Simulation summary

ordered Ga$_{0.875}$Al$_{0.125}$As (F-43m), germanium dopant on an arsenic site, ordered-alloy host, Wyckoff position 16e, coordinated by 4 Ga atoms (mean bond length 2.46 Å) by DD-RSH-CAM (remark: this method missed its lab check) => q$_{max}$ (stable charge states) 0.00 e, lower end of the stable charge-state range -1 e